crystal & symmetry & functional & result \\
\hline
HgLaCsTe$_3$ & Cmcm, No. 63 & r²SCAN+rVV10 & average Bader volume of Cs 39.4 Å³; average Bader volume of La 23.3 Å³; average Bader volume of Hg 27.6 Å³; average Bader volume of Te 47.7 Å³ \\
GaRhCaBa & R3m, No. 160 & r²SCAN+rVV10 & average Bader volume of Ba 39.8 Å³; average Bader volume of Ca 30.2 Å³; average Bader volume of Rh 34.2 Å³; average Bader volume of Ga 23.8 Å³ \\
NiSrSi$_2$ & R$\bar{3}$m, No. 166 & r2SCAN & average Bader volume of Sr 19.4 Å³; average Bader volume of Ni 16.2 Å³; average Bader volume of Si 20.1 Å³ \\
La2IrSi3 & Fmmm & r2SCAN & average Bader volume of La 21.7 Å³; average Bader volume of Ir 27.1 Å³; average Bader volume of Si 20.2 Å³ \\
Zn$_2$CaSr & Amm2, No. 38 & r2SCAN & average Bader volume of Sr 23.4 Å³; average Bader volume of Ca 18.3 Å³; average Bader volume of Zn 36.8 Å³ \\
PtIrO4 & I41md & r2SCAN & average Bader volume of Pt 12.3 Å³; average Bader volume of Ir 12.0 Å³; average Bader volume of O 10.1 Å³ \\
SnZnNbTi & Pmmm, No. 47 & r2SCAN & average Bader volume of Ti 11.7 Å³; average Bader volume of Nb 18.3 Å³; average Bader volume of Zn 16.3 Å³; average Bader volume of Sn 23.0 Å³ \\
Mo$_3$Ag$_2$O$_{10}$ & C2/m, No. 12 & r2SCAN & average Bader volume of Ag 20.8 Å³; average Bader volume of Mo 9.3 Å³; average Bader volume of O 15.2 Å³ \\
V2SnC & R-3m & r2SCAN & average Bader volume of V 9.9 Å³; average Bader volume of Sn 23.5 Å³; average Bader volume of C 11.8 Å³ \\
Sn$_3$NaK$_3$Se$_8$ & P4/nbm, No. 125 & r²SCAN+rVV10 & average Bader volume of K 21.3 Å³; average Bader volume of Na 10.3 Å³; average Bader volume of Sn 20.3 Å³; average Bader volume of Se 38.5 Å³ \\
Ga$_3$Zn$_5$Ca$_2$ & Ibam, No. 72 & r2SCAN & average Bader volume of Ca 14.4 Å³; average Bader volume of Zn 18.6 Å³; average Bader volume of Ga 21.6 Å³ \\
Y$_4$As$_3$Te & Pmmm, No. 47 & r²SCAN+rVV10 & average Bader volume of Y 15.9 Å³; average Bader volume of As 34.3 Å³; average Bader volume of Te 37.7 Å³ \\
VWCr2 & F-43m & r2SCAN & average Bader volume of V 10.5 Å³; average Bader volume of W 19.1 Å³; average Bader volume of Cr 12.0 Å³ \\
SrLaON & Pmma & r2SCAN & average Bader volume of Sr 19.0 Å³; average Bader volume of La 23.0 Å³; average Bader volume of O 18.8 Å³; average Bader volume of N 22.4 Å³ \\
TlCuMnS3 & P21/m & r2SCAN & average Bader volume of Tl 29.0 Å³; average Bader volume of Cu 11.5 Å³; average Bader volume of Mn 9.6 Å³; average Bader volume of S 24.0 Å³ \\
Pd4In3Ga4 & Immm & r2SCAN & average Bader volume of Pd 19.5 Å³; average Bader volume of In 18.1 Å³; average Bader volume of Ga 15.8 Å³ \\
La8RuRh2Pt & P2/m & r2SCAN & average Bader volume of La 31.4 Å³; average Bader volume of Ru 35.7 Å³; average Bader volume of Rh 36.4 Å³; average Bader volume of Pt 39.8 Å³ \\
CaCs$_2$F$_4$ & I4/mmm, No. 139 & r2SCAN & average Bader volume of Cs 35.3 Å³; average Bader volume of Ca 11.3 Å³; average Bader volume of F 16.8 Å³ \\
GaAgBa$_2$ & P4/mmm, No. 123 & r2SCAN & average Bader volume of Ba 30.1 Å³; average Bader volume of Ag 36.6 Å³; average Bader volume of Ga 38.8 Å³ \\
Zn$_3$Au & P6$_3$/mmc, No. 194 & r2SCAN & average Bader volume of Au 20.9 Å³; average Bader volume of Zn 12.8 Å³ \\
PbAs$_2$O$_6$ & P6$_3$/mcm, No. 193 & r2SCAN & average Bader volume of Pb 22.2 Å³; average Bader volume of As 6.0 Å³; average Bader volume of O 13.4 Å³ \\
Y$_4$AsPS$_2$ & P2/m, No. 10 & r2SCAN & average Bader volume of Y 15.3 Å³; average Bader volume of As 31.8 Å³; average Bader volume of P 30.3 Å³; average Bader volume of S 28.4 Å³ \\
HfZrTi & P63/mmc & r2SCAN & average Bader volume of Hf 21.2 Å³; average Bader volume of Zr 22.8 Å³; average Bader volume of Ti 18.5 Å³ \\
La2GaN3 & C2/c & r2SCAN & average Bader volume of La 19.2 Å³; average Bader volume of Ga 9.5 Å³; average Bader volume of N 15.2 Å³ \\
CsHg2AlSe4 & I222 & r²SCAN+rVV10 & average Bader volume of Cs 36.9 Å³; average Bader volume of Hg 27.9 Å³; average Bader volume of Al 6.3 Å³; average Bader volume of Se 37.0 Å³ \\
V5W2Al & I4/mmm & r2SCAN & average Bader volume of V 11.6 Å³; average Bader volume of W 20.6 Å³; average Bader volume of Al 13.1 Å³ \\
AgBa$_3$I$_2$ & C2/m, No. 12 & r²SCAN+rVV10 & average Bader volume of Ag 50.5 Å³; average Bader volume of Ba 32.6 Å³; average Bader volume of I 52.9 Å³ \\
C$_{10}$H$_{12}$Ag$_2$N$_2$O$_6$S$_8$ & P2$_1$/c, No. 14 & r²SCAN+rVV10 & average Bader volume of Ag 20.1 Å³; average Bader volume of C 10.1 Å³; average Bader volume of O 14.0 Å³; average Bader volume of N 5.5 Å³; average Bader volume of H 5.9 Å³; average Bader volume of S 23.7 Å³ \\
Ga$_2$PoSe$_2$ & I4$_1$md, No. 109 & r²SCAN+rVV10 & average Bader volume of Ga 16.0 Å³; average Bader volume of Po 48.0 Å³; average Bader volume of Se 31.7 Å³ \\
MoLiCsBr$_6$ & C2, No. 5 & r²SCAN+U+rVV10 & average Bader volume of Cs 39.4 Å³; average Bader volume of Li 3.7 Å³; average Bader volume of Mo 13.8 Å³; average Bader volume of Br 38.1 Å³ \\
MgSr$_2$RaSi$_2$O$_8$ & P$\bar{3}$m1, No. 164 & r2SCAN & average Bader volume of Ra 25.5 Å³; average Bader volume of Sr 16.1 Å³; average Bader volume of Mg 4.5 Å³; average Bader volume of Si 2.8 Å³; average Bader volume of O 14.9 Å³ \\
AgCu$_4$Zr & F$\bar{4}$3m, No. 216 & r2SCAN & average Bader volume of Zr 13.8 Å³; average Bader volume of Cu 12.9 Å³; average Bader volume of Ag 17.9 Å³ \\